ordered Ba0.5Ca0.5RuO3 [#121] was studied in optB88-vdW, where its net magnetization equals 0.36 μB per atom.
MnS (manganous sulfide) [#129] (at 2 GPa) was studied in GGA-PBE, where its net magnetization equals 0.65 μB per atom.
Within PW91, rutile VO2 [P42/mnm] is found to have a net magnetization of 0.33 μB per atom.
Within GGA-PBEsol, Cd2Mn2SeTe3 [Cm] is found to have a net magnetization of 1.25 μB per atom.
Within GGA-PBEsol, intermetallic FePtPd2 [#225] (at 4 GPa) is found to have a net magnetization of 0.95 μB per atom.
Within vdW-DF-cx, IrCo6 [Cmcm] is found to have a net magnetization of 1.40 μB per atom.
Within GGA-PBE, intermetallic SrMn4Ga12 [#229] is found to have a net magnetization of 0.18 μB per atom.
TiTa2NbCo8 [R3m] (+1.6% uniaxial strain along [0001], other dimensions held) was studied in r2SCAN+rVV10, where its net magnetization equals 0.93 μB per atom.